DFT results

DFT (r2SCAN) gives the 155Gd Mössbauer parameters of orthorhombic CuGdSrSe2S [Cmcm, No. 63] an isomer shift against a source in SmPd3 (Gd) of 0.55 mm/s, a quadrupole coupling (Gd) of -0.70 mm/s, a field gradient Vzz (Gd) of -1.60 ×10²¹ V/m² and a field gradient's asymmetry (Gd) of 0.95.
DFT (r2SCAN) predicts that cubic PtMoTiHf [F-43m, No. 216] has an interband ε2 (0.5 eV) of 60, an interband ε2 (0.75 eV) of 55, an interband ε2 (1 eV) of 37, an interband ε2 (1.25 eV) of 43, an interband ε2 (1.5 eV) of 41 and an interband ε2 (2 eV) of 26.
r²SCAN+rVV10 gives orthorhombic ZnCaSb2 [Pnma, No. 62] a reflectance (450 nm) of 51 %, a reflectance (550 nm) of 37 %, a reflectance (633 nm) of 38 % and a reflectance (650 nm) of 39 %.
r²SCAN+U predicts that Rh2O3(II)-type Cr2O3 has a Neel temperature of 105 K, a mean field temperature of 183 K, a Curie Weiss temperature of 0.62 K, a magnon bandwidth of 45 meV, a fastest magnon speed of 6.0 km/s and a slowest magnon speed of 3.5 km/s. Experiment gives Cr2O3 (Al2O3 type, R-3c) a Curie-Weiss temperature of -485 K. Experiment gives Cr2O3 (R-3c) a Néel temperature of 307 K (bulk, approximate).
DFT (r2SCAN) gives cubic Cs3Re4O16P3 [P-43m, No. 215] a volume of 18 Å³/atom.
r²SCAN+U predicts that monoclinic Cu2Y2O5 [C2/m, No. 12] has a mean Bader basin volume (Y) of 12.1 Å³, a mean Bader basin volume (Cu) of 11.2 Å³ and a mean Bader basin volume (O) of 12.6 Å³.
DFT (r2SCAN) predicts that tetragonal InPd2Ti2Sb [I-42d, No. 122] has an electrons per atom (filled shells, Ti 3d) of 2.8, a band centre from the valence band top (filled shells, Ti 3d) of -1.53 eV, an electrons per atom (filled shells, Pd 4d) of 9.2, a band centre from the valence band top (filled shells, Pd 4d) of -3.99 eV, an electrons per atom (filled shells, In 5s) of 1.2 and a band centre from the valence band top (filled shells, In 5s) of -5.70 eV.
DFT (r2SCAN) gives cubic PtNb6Sb [Pm-3, No. 200] (remark: metallic, and in good metals electrons carry most of the heat) a bulk over shear modulus of 2.84, a longitudinal sound speed of 5.17 km/s, a transverse sound speed of 2.53 km/s, a mean sound speed of 2.84 km/s, a Debye temperature of 323 K and a minimum lattice thermal conductivity of 0.83 W/(m K).